DFT results

crystal & system & functional & remark & C_Q (e²qQ/h) of ¹¹⁵In [MHz] \\
\hline
amorphous oxide of In and Zn in the atomic ratio 1:2 & In atom (bonded to 5 O; 3.96 Å from the defect) at an O vacancy (charge +2; the missing O was bonded to 1 In and 3 Zn; nearest metals In at 2.3 Å, Zn at 2.4 Å, Zn at 2.5 Å, Zn at 2.7 Å and Zn at 3.3 Å) & LAK on r2SCAN geometries & such values missed their lab check, which had only other elements; a learned potential made the glass & 205 \\
amorphous In-Ga-Zn oxide (In:Ga:Zn = 4:1:1) & In atom (bonded to 5 O; 2.60 Å from the defect) at an O vacancy holding two H (charge +2; as one H on metal and a hydroxyl; the missing O was bonded to 3 In and 1 Zn; nearest metals Zn at 1.9 Å, In at 2.1 Å, In at 2.2 Å, In at 2.4 Å and In at 3.6 Å) & LAK on r2SCAN geometries & such values missed their lab check, which had only other elements; a learned potential made the glass & -204 \\